Computed values

| Formula | System | Theory | Remark | ETS − E(gas-phase reactant) [eV] |
|---|---|---|---|---|
| reaction chd* → cyclo[CH2CHCHCHCHCH]* + H* on Mo(110) precovered with 8.0 Cl per nm² | 1.12 nm² cell, chd: 1,3-cyclohexadiene | RPBE//rev-vdW-DF2 | the barrier may be too low, as DFT didn't follow the whole path | 2.06 |